| Compound | Symmetry | Functional | Average volume per atom [Å³ per atom] |
|---|---|---|---|
| Ca3Ag2In | P4/mmm | DFT-r2SCAN | 26.1 |